rev-vdW-DF2 gives Fe(acac)3 adsorbed on bare Cu(111) (coverage 0.67 per nm², intact) (remark: partly dissociated, with a bond stretched by over 18%) a shortest Fe-Cu bond length between adsorbate and surface of 2.60 Å.